DFT results

optB88-vdW gives a 2D sheet of monoclinic Hf2 S3 Se1 (space group Pm, #6) (2 layers) (remark: doubtful) an electron effective mass of 0.43 m_0.

HSE06 hybrid DFT gives a Pb-for-Ge substitution (Pb_Ge) (site 3 of 3) in tetragonal Al1 Ge4 Pt3 Y2 (space group P4̄m2, #115) (1 in 16) a ΔE_sub of 1.52 eV.

r2SCAN meta-GGA gives a neutral Se monovacancy (V_Se) (site 3 of 3) in a sheet of Hf3 S5 Se3 Ti1 (36-atom cell) (remark: doubtful) a total magnetic moment per cell of 2 μB.

PET-OMat-S (machine-learned potential) predicts that Cu substituting for Co in Ca2CoC2N2 (space group C2/c) (1 in 4) has a ΔE_sub of 1.87 eV.

WC gives monoclinic Al1 Au2 Sr2 (space group C2/m, #12) a mean density of states in a window of roughly ±0.4 eV centred on EF of 0.634 states/eV per atom.

r2SCAN meta-GGA gives a Cu-for-Sn substitution (Cu_Sn) in tetragonal Hg3 S4 Sn1 (space group I4̄2m, #121) (1 in 4) a calculated energy gap between occupied and unoccupied states of 0.000 eV.

HSE06 hybrid DFT predicts that a neutral interstitial H atom (Hᵢ) in tetragonal Ga1 In3 N4 (space group I4̄2m, #121) (32-atom cell, from the pure elements) (remark: doubtful: it includes the strain energy of another functional's geometry) has an E_f of 1.22 eV.

HSE03 gives the tetragonal Al3 N4 Ti1 (1 0 0) surface (space group I4/mmm, #139) (6.2 Å film) a work function Φ of 1.87 eV.

HSEsol gives the tetragonal Al1 Mg2 Zn2 (1 0 0) surface (space group P4/mbm, #127) (6.6 Å film) (remark: doubtful) a mean density of states in a window of roughly ±0.2 eV centred on EF of 0.349 states/eV per atom.

HSE06 hybrid DFT predicts that Au substituting for Co in V3Co (space group Pm-3n) (1 in 8) has a mean density of states in a window of roughly ±0.4 eV centred on EF of 0.682 states/eV per atom.

r2SCAN+rVV10 predicts that the tetragonal Ir1 Pt1 Sn4 (1 0 1) surface (space group P4/mmm, #123) (11.1 Å film) has a work function Φ of 4.42 eV.

r2SCAN+D3(BJ) predicts that a sheet of Hf4PtS10 (space group C2/m) (2 layers) has an electron affinity (EA) of 5.10 eV.

r2SCAN meta-GGA predicts that Zr2Rh25 (space group Immm) (close pair) (remark: doubtful) has a defect–defect interaction energy (negative if attractive) of 0.387 eV.

SCAN+rVV10 predicts that the rhombohedral Au3 Ca2 Y2 (101̄1) surface (space group R3̄m, #166) (8.5 Å film) has a work function Φ of 2.98 eV.

vdW-DF3-opt2 gives the trigonal C2 Hf3 N1 (101̄0) surface (space group P3̄m1, #164) (8.4 Å film) a work function Φ of 4.64 eV.

r2SCAN+rVV10 gives the cubic Mn1 Ru2 Sn1 (1 1 0) surface (space group Fm3̄m, #225) (8.7 Å film) (remark: not the ground state) a surface energy γ of 2.25 J/m².

PBEsol+DMFT predicts that a neutral Cu monovacancy (V_Cu) in tetragonal Cu2 Mn1 Se4 Si1 (space group I4̄2m, #121) (32-atom cell) has a largest paramagnetic-state d-shell local moment at long times of 4.792 μB and a largest instantaneous d-electron local moment of 4.814 μB.

DFT (PBEsol) gives the monoclinic As4 Mo1 V1 (0 1 0) surface (space group Cm, #8) (4.9 Å film) a mean density of states in a window of roughly ±0.2 eV centred on EF of 0.688 states/eV per atom.

r2SCAN+D4 predicts that a Cd-for-Ga substitution (Cd_Ga) (4-fold site) in tetragonal Ga3 S4 (space group I4₁/amd, #141) (1 in 12) has a mean density of states in a window of roughly ±0.4 eV centred on EF of 0.227 states/eV per atom.

HSE06 hybrid DFT predicts that the alpha-Li₂O (1 1 0) surface (4.9 Å film) has an electron affinity (EA) of 1.34 eV.

r2SCAN+SOC predicts that the tetragonal Cu2 Pd1 Y3 (1 1 0) surface (space group P4/mmm, #123) (9.7 Å film) has a work function Φ of 3.22 eV.

DFT (PBEsol) predicts that monoclinic Mn1 Pd4 Pt1 (space group C2/m, #12) (remark: not the ground state) has an E_f of -0.14 eV per atom.

DFT (PBEsol) gives the hexagonal Co3 Ga1 Mg2 (101̄0) surface (space group P6₃/mmc, #194) (4.2 Å film) a work function Φ of 3.63 eV.

r2SCAN meta-GGA predicts that the monoclinic Au1 Cu2 Pd2 (0 0 1) surface (space group C2/m, #12) (12.9 Å film) has a work function Φ of 4.57 eV.